Simulation summary

Boltzmann equation in r²SCAN predicts that CsAsTeO6 [P312] has a Wigner coherence term as a fraction of the total lattice thermal conductivity at 300 K (r2SCAN, Boltzmann transport) of 2.06 %, a κ_L,max/κ_L,min at 300 K (r2SCAN, BTE) of 7.09, a lattice contribution to the thermal conductivity along the least conducting axis at 300 K, calculated by solving the BTE with the r²SCAN functional of 1.22 W m-1 K-1, an average frequency-normalised phonon linewidth at 300 K (Boltzmann transport, r2SCAN) of 1.12 % and a directionally averaged lattice contribution to the thermal conductivity at 300 K (DFT, r2SCAN) of 6.2 W m-1 K-1.
Boltzmann equation in r²SCAN gives FeAlO₃ [#148] a Wigner coherence term as a fraction of the total lattice thermal conductivity at 300 K (r2SCAN, Boltzmann transport) of 3.30 % and an average frequency-normalised phonon linewidth at 300 K (Boltzmann transport, r2SCAN) of 1.40 %.
Boltzmann equation in r²SCAN gives Sc₂TiO₅ [#36] a Wigner coherence term as a fraction of the total lattice thermal conductivity at 300 K (r2SCAN, Boltzmann transport) of 7.08 %, a κ_L,max/κ_L,min at 300 K (r2SCAN, BTE) of 1.24, a lattice contribution to the thermal conductivity along the least conducting axis at 300 K, calculated by solving the BTE with the r²SCAN functional of 7.75 W m-1 K-1, an average frequency-normalised phonon linewidth at 300 K (Boltzmann transport, r2SCAN) of 2.27 % and a directionally averaged lattice contribution to the thermal conductivity at 300 K (DFT, r2SCAN) of 8.94 W m-1 K-1.
Boltzmann equation in r²SCAN gives Mg2Al3CrS8 [R-3m] a Wigner coherence term as a fraction of the total lattice thermal conductivity at 300 K (r2SCAN, Boltzmann transport) of 3.45 % and a mean phonon Γ/ω (r2SCAN, 300 K) of 1.1 %.
Boltzmann equation in r²SCAN predicts that Be₅Te₃Se₂ [#119] has a Wigner coherence term as a fraction of the total lattice thermal conductivity at 300 K (r2SCAN, Boltzmann transport) of 0.26 %, a κ_L,max/κ_L,min at 300 K (r2SCAN, BTE) of 1.87, a lattice contribution to the thermal conductivity along the least conducting axis at 300 K, calculated by solving the BTE with the r²SCAN functional of 22.37 W m-1 K-1, an average frequency-normalised phonon linewidth at 300 K (Boltzmann transport, r2SCAN) of 0.34 % and a directionally averaged lattice contribution to the thermal conductivity at 300 K (DFT, r2SCAN) of 35.4 W m-1 K-1.
Boltzmann equation in r²SCAN gives Ho₂C₂Te [#15] a Wigner coherence term as a fraction of the total lattice thermal conductivity at 300 K (r2SCAN, Boltzmann transport) of 5.65 % and an average frequency-normalised phonon linewidth at 300 K (Boltzmann transport, r2SCAN) of 2.67 %.
Boltzmann equation in r²SCAN+rVV10 predicts that Li₂CuSb [#216] has a Wigner coherence term as a fraction of the total lattice thermal conductivity at 300 K (r2SCAN, Boltzmann transport) of 5.09 %, a κ_L,max/κ_L,min at 300 K (r2SCAN, BTE) of 1.00, a lattice contribution to the thermal conductivity along the least conducting axis at 300 K, calculated by solving the BTE with the r²SCAN functional of 4.44 W m-1 K-1, an average frequency-normalised phonon linewidth at 300 K (Boltzmann transport, r2SCAN) of 2.76 % and a Tr(κ_L)/3 at 300 K from DFT (r2SCAN) and the Boltzmann transport equation of 4.44 W m-1 K-1.
Boltzmann equation in r²SCAN gives Bi₂GeO₅ [#36] a Wigner coherence term as a fraction of the total lattice thermal conductivity at 300 K (r2SCAN, Boltzmann transport) of 26.46 %, a κ_L,max/κ_L,min at 300 K (r2SCAN, BTE) of 1.77, a lattice contribution to the thermal conductivity along the least conducting axis at 300 K, calculated by solving the BTE with the r²SCAN functional of 1.07 W m-1 K-1, an average frequency-normalised phonon linewidth at 300 K (Boltzmann transport, r2SCAN) of 4.68 % and a directionally averaged lattice contribution to the thermal conductivity at 300 K (DFT, r2SCAN) of 1.47 W m-1 K-1.
Boltzmann equation in r²SCAN predicts that SrCaGa₄O₈ [#44] has a Wigner coherence term as a fraction of the total lattice thermal conductivity at 300 K (r2SCAN, Boltzmann transport) of 33.14 %, a r2SCAN anisotropy ratio (max/min) of the lattice thermal conductivity κ_L at 300 K of 1.09, a r2SCAN phonon thermal conductivity κ_ph in the direction of poorest heat conduction at 300 K of 1.54 W m-1 K-1, a mean phonon Γ/ω (r2SCAN, 300 K) of 5.4 % and a Tr(κ_L)/3 at 300 K from DFT (r2SCAN) and the Boltzmann transport equation of 1.62 W m-1 K-1.
Boltzmann equation in r²SCAN gives potassium telluride (K₂Te) [#225] a Wigner coherence term as a fraction of the total lattice thermal conductivity at 300 K (r2SCAN, Boltzmann transport) of 3.00 %, a κ_L,max/κ_L,min at 300 K (r2SCAN, BTE) of 1.00, a lattice contribution to the thermal conductivity along the least conducting axis at 300 K, calculated by solving the BTE with the r²SCAN functional of 2.52 W m-1 K-1, an average frequency-normalised phonon linewidth at 300 K (Boltzmann transport, r2SCAN) of 2.30 %, a Tr(κ_L)/3 at 300 K from DFT (r2SCAN) and the Boltzmann transport equation of 2.52 W m-1 K-1 and a mean phonon thermal conductivity κ_ph at 300 K and 20 nm grain size calculated with the r2SCAN functional of 1.19 W m-1 K-1.
Boltzmann equation in r²SCAN+rVV10 gives chromium antimony trisulfide (CrSbS₃) [#62] a Wigner coherence term as a fraction of the total lattice thermal conductivity at 300 K (r2SCAN, Boltzmann transport) of 5.15 % and an average frequency-normalised phonon linewidth at 300 K (Boltzmann transport, r2SCAN) of 1.69 %.
Boltzmann equation in r²SCAN predicts that chalcopyrite lithium indium telluride has a Wigner coherence term as a fraction of the total lattice thermal conductivity at 300 K (r2SCAN, Boltzmann transport) of 1.30 %, a r2SCAN anisotropy ratio (max/min) of the lattice thermal conductivity κ_L at 300 K of 1.37, a r2SCAN phonon thermal conductivity κ_ph in the direction of poorest heat conduction at 300 K of 4.62 W m-1 K-1, a mean phonon Γ/ω (r2SCAN, 300 K) of 1.3 % and a Tr(κ_L)/3 at 300 K from DFT (r2SCAN) and the Boltzmann transport equation of 5.20 W m-1 K-1.
Boltzmann equation in r²SCAN predicts that B-type yttrium(III) oxide has a Wigner coherence term as a fraction of the total lattice thermal conductivity at 300 K (r2SCAN, Boltzmann transport) of 12.61 %, a κ_L,max/κ_L,min at 300 K (r2SCAN, BTE) of 1.35, a lattice contribution to the thermal conductivity along the least conducting axis at 300 K, calculated by solving the BTE with the r²SCAN functional of 3.99 W m-1 K-1, an average frequency-normalised phonon linewidth at 300 K (Boltzmann transport, r2SCAN) of 3.55 %, a Tr(κ_L)/3 at 300 K from DFT (r2SCAN) and the Boltzmann transport equation of 4.60 W m-1 K-1 and a mean phonon thermal conductivity κ_ph at 300 K and 20 nm grain size calculated with the r2SCAN functional of 2.39 W m-1 K-1. When Y2O3 (bixbyite, Ia-3) is measured, the thermal conductivity is 13 W/(m K) (300 K).
Boltzmann equation in r²SCAN+rVV10 gives BaSn₂S₃ [#11] a Wigner coherence term as a fraction of the total lattice thermal conductivity at 300 K (r2SCAN, Boltzmann transport) of 22.77 %, a κ_L,max/κ_L,min at 300 K (r2SCAN, BTE) of 1.09, a lattice contribution to the thermal conductivity along the least conducting axis at 300 K, calculated by solving the BTE with the r²SCAN functional of 0.91 W m-1 K-1, an average frequency-normalised phonon linewidth at 300 K (Boltzmann transport, r2SCAN) of 3.59 % and a Tr(κ_L)/3 at 300 K from DFT (r2SCAN) and the Boltzmann transport equation of 0.94 W m-1 K-1.
Boltzmann equation in r²SCAN+rVV10 predicts that NaCl-type calcium telluride has a Wigner coherence term as a fraction of the total lattice thermal conductivity at 300 K (r2SCAN, Boltzmann transport) of 0.46 %, a κ_L,max/κ_L,min at 300 K (r2SCAN, BTE) of 1.00, a lattice contribution to the thermal conductivity along the least conducting axis at 300 K, calculated by solving the BTE with the r²SCAN functional of 11.62 W m-1 K-1, an average frequency-normalised phonon linewidth at 300 K (Boltzmann transport, r2SCAN) of 1.23 % and a Tr(κ_L)/3 at 300 K from DFT (r2SCAN) and the Boltzmann transport equation of 11.62 W m-1 K-1.
Boltzmann equation in r²SCAN gives GaAl₃N₄ [#6] a Wigner coherence term as a fraction of the total lattice thermal conductivity at 300 K (r2SCAN, Boltzmann transport) of 0.00 %, a κ_L,max/κ_L,min at 300 K (r2SCAN, BTE) of 1.42, a lattice contribution to the thermal conductivity along the least conducting axis at 300 K, calculated by solving the BTE with the r²SCAN functional of 123.10 W m-1 K-1, an average frequency-normalised phonon linewidth at 300 K (Boltzmann transport, r2SCAN) of 0.20 % and a directionally averaged lattice contribution to the thermal conductivity at 300 K (DFT, r2SCAN) of 142.9 W m-1 K-1.